Computed values

HSE06 gives the (110) surface of TiTaNiAu in P4mm (4.5 Å film) a work function of 4.3 eV. r²SCAN gives the (010) surface of La5Sn2Ge in Pbam (12.7 Å film) a work function of 2.6 eV. MS1 predicts that the (110) face of rock-salt SnSe (14.7 Å thick layer) has a work function of 4.2 eV. As measured, SnSe (Pnma) has a work function of 3.9 eV. PBEsol gives the (010) face of orthorhombic AgSnCrSe3 in Cmcm (7.2 Å thick layer) a work function of 4.7 eV. EV93 gives the (010) face of monoclinic La3RuSn in P2_1/m (7.2 Å thick layer) a work function of 1.9 eV. r²SCAN predicts that the (110) face of monoclinic Li8Pb3 in C2/m (8.1 Å thick layer) has a work function of 3.8 eV. r²SCAN predicts that the (100) face of tetragonal Ti2TaNi2Al5 in P4/mbm (12.9 Å thick layer) has a work function of 4.1 eV. r²SCAN-L gives the (100) face of tetragonal Hf2Ni2Ga in P4/mbm (10.3 Å thick layer) a work function of 3.7 eV. r²SCAN predicts that the (11-20) face of trigonal TiVN in P3m1 (4.3 Å thick layer) has a work function of 3.3 eV. r²SCAN+D4 predicts that a neutral Bi vacancy (site 1 of 2) in a sheet of Bi2O2BrI (24-atom cell) (remark: doubtful) has a work function of 7.6 eV. r²SCAN predicts that the (100) face of tetragonal LaPtAuAl2 in P4/nmm (4.4 Å thick layer) has a work function of 3.3 eV. PBEsol predicts that the (11-20) face of hexagonal Sr2CoCuP2 in P-6m2 (3.9 Å thick layer) has a work function of 3.3 eV. PBEsol predicts that the (010) face of orthorhombic Ti3Ru in Cmcm (8.8 Å thick layer) has a work function of 4.2 eV. AM05 predicts that the (11-20) face of rhombohedral LaRuCo2 in R3m (8.3 Å thick layer) has a work function of 3.0 eV. r²SCAN+SOC predicts that the (10-11) surface of Pt in P63/mmc (8.6 Å film) has a work function of 5.6 eV. Experiment gives Pt (phase not stated) a work function of 5.7 eV (approximate, effective work function of electrode). HISS gives the (010) face of orthorhombic Ni5Ge in Cmmm (15.5 Å thick layer) (remark: doubtful: the cells may be in different spin or electronic states, so their differences needn't come from the stated change) a work function of 4.4 eV.